compound & space group & system & method & calculated minimum direct band gap [eV] \\
\hline
perovskite KZnF3 & Pm-3m & at 5 GPa & HSE06 & 8.364 \\